First-principles data

| Formula | System | Method | Remark | ΔE, separated reactants → adsorbed products [eV] | Reaction energy between isolated reactants and isolated products [eV] | Energy cost of desorbing the volatile by-product [eV] |
|---|---|---|---|---|---|---|
| H/Si<sub>0.5</sub>Ge<sub>0.5</sub>(100)-(2×1) (two H per dimer, one on each atom) | reaction Si-H* + B2H6 → Si-B2H5* + H2, simulation cell cross-section 1.22 nm² | r²SCAN+rVV10 | not checked against measurements; one random arrangement of the alloy | -0.05 | -0.01 | 0.04 |